According to r2SCAN+rVV10, Ca2PoI2 [P-3m1] has an EFG V_zz (Ca) of 0.114 ×10²¹ V/m², an electric field gradient asymmetry η at the calcium nucleus of 0.00, a Ca quadrupolar coupling constant C_Q (absolute value) of 0.112 MHz, a frequency of the uppermost Ca NQR line of 0.024 MHz, an EFG V_zz (Po) of 1.17 ×10²¹ V/m² and an electric field gradient asymmetry η at the polonium nucleus of 0.00.
At the r²SCAN level, Ag2MnSe3 [C2/c] shows a magnetic polarization J of 0.30 T and a spin polarization at the Fermi level of 60 %.